- Hg2Mg3ZnS4Se2 in Pm: r2SCAN meta-GGA cell volume per atom 24.3 Å³/atom
- Cs2SeI4 in I4/mmm, -2.4% biaxial strain in the (001) plane: optB88-vdW E(ε) − E(0) 3.745 meV atom⁻¹, average in-plane normal stress (+ tensile, − compressive) -0.514 GPa
- ScInSSe in R3m: SevenNet-0 (machine-learned potential) heat of formation -1.25 eV atom⁻¹
- hexagonal diamond elemental silicon in P63/mmc, +1% uniaxial strain along [0001], other dimensions held: r2SCAN meta-GGA mean NN distance 2.356 angstrom, minimum distance from Si to its nearest neighbors 2.356 angstrom, longest Si bond length in the first coordination shell 2.386 angstrom
- Sr3Cu2AgAs3 in R32: HSE06 hybrid DFT B_0 57 GPa
- Y2Cu3Ga in Cm: MACE-MPA-0 (machine-learned potential) (remark: without LO-TO splitting) highest-frequency Γ mode without LO–TO splitting 193 cm-1
- SnGe3Te4 in P3m1: HSE06 hybrid DFT (remark: doubtful: it includes the strain energy of another functional's geometry) ΔE_mix vs. P3m1 GeTe and P3m1 SnTe 6.133 meV atom⁻¹
- YAlSbAsO8 in I-4m2: TASK conduction-band effective mass 0.51 m_e
- CuGeP2 in I-42d: r2SCAN meta-GGA heat of formation -0.08 eV atom⁻¹
- TiGeO4 in Cmmm: r2SCAN meta-GGA relative total energy (I-4m2 phase taken as zero) -43.05 meV atom⁻¹
- MgCdS2 in R3m, +1.5% biaxial strain in the (0001) plane: mBEEF theoretical smallest direct gap 2.712 eV
- Mo2Si in P-62m: OFR2 electronic density of states near the Fermi level (within about 0.2 eV) 0.592 states/eV per atom
- indium antimony telluride (In3SbTe2) in Immm, at 0.5 GPa: DFT (PBEsol) (remark: without LO-TO splitting) highest-frequency Γ mode without LO–TO splitting 132 cm-1
- WPt in Amm2: DFT (PBEsol) heat of formation -0.22 eV atom⁻¹
- C11b Cr2Al in I4/mmm, -0.8% biaxial strain in the (110) plane: r2SCAN meta-GGA lattice parameter a 2.925 angstrom, unit cell dimension c 8.570 angstrom, calculated density 5.934 g/cm^3, mean NN distance 2.425 angstrom, minimum distance from Al to its nearest neighbors 2.593 angstrom, longest Al bond length in the first coordination shell 2.925 angstrom [experiment: unstrained Cr2Al (I4/mmm): density = 5.633 g/cm³ (X-ray); unstrained Cr2Al (MoSi2 type, I4/mmm): a = 3.001, c = 8.637 Å]
- HfZrSe3Te in P3m1, -2.25% uniaxial strain along [1-100], other dimensions held: MVS electronic density of states near the Fermi level (within about 0.2 eV) 0.118 states/eV per atom
- CsK4CuO2Se in P4/mmm, -1.5% uniaxial strain along [001]: r2SCAN meta-GGA lowest optical-branch frequency at the BZ center (negative for an imaginary mode) 51.78 cm-1, orientationally averaged electronic relative permittivity ε_r,∞ 3.205, polarization-averaged long-wavelength refractive index 1.790
- CaMg5As4 in P-3m1: MACE-MPA-0 (machine-learned potential) Voigt–Reuss–Hill shear modulus 21.64 GPa, E_Hill 56.99 GPa, C11 91.86 GPa, C12 48.60 GPa, C13 26.81 GPa, C33 83.31 GPa
- Ti3Mo2 in R-3m, +1% biaxial strain in the (0001) plane: HISS lowest optical-branch frequency at the BZ center (negative for an imaginary mode) 123.7 cm-1
- rock-salt magnesium selenide, -3% biaxial strain in the (001) plane: SCAN0 theoretical energy gap 3.64 eV [experiment: unstrained MgSe (zincblende, F-43m): band gap = 4.0 eV]
- MgSc2Zr in P4/mmm: SOGGA cell volume per atom 22.8 Å³/atom
- thallium cobalt trichloride (TlCoCl3) in P63/mmc, -2.4% biaxial strain in the (10-10) plane, other dimensions held: r2SCAN meta-GGA (remark: doubtful: the cells may be in different spin or electronic states, so their differences needn't come from the stated change) E(ε) − E(0) 4.278 meV atom⁻¹, average in-plane normal stress (+ tensile, − compressive) -1.451 GPa
- Fe2Ni2Al in R-3m: r2SCAN meta-GGA heat of formation -0.25 eV atom⁻¹
- In4GaPSb4 in R3m: r2SCAN meta-GGA B_0 47 GPa
- MgCd3S3Se in P3m1, -2.4% biaxial strain in the (0001) plane: AM05 cell volume per atom 24.7 Å³/atom
- Li2YInSeS3 in Pm: AM05 harmonic mean of the directional hole effective masses 0.461 m_e
- Cd4S3O in Cm: DFT (PBEsol) (remark: doubtful: the gap is so narrow that the bands may be inverted) harmonic mean of the directional hole effective masses 0.153 m_e
- Cs2NaAlBrF5 in I4mm: HSE06 hybrid DFT (remark: doubtful: it includes the strain energy of another functional's geometry) heat of formation -2.94 eV atom⁻¹
- ScInSb2Se2Te4 in Pm: r2SCAN+D3(BJ) theoretical energy gap 0.00 eV
- InScAl2Sb4 in I-4, on the lattice of InGaAl2Sb4: r2SCAN meta-GGA theoretical energy gap 1.11 eV
- Ti3Mg2 in R-3m, -1.6% biaxial strain in the (0001) plane: r2SCAN-L electronic density of states near the Fermi level (within about 0.2 eV) 1.087 states/eV per atom, spin polarisation of the electronic states near the Fermi level 0.25 %, highest spin moment of any atom 0.801 Bohr magnetons
- BaAu2SiTe4 in I222: MACE-MPA-0 (machine-learned potential) cell volume per atom 34.5 Å³/atom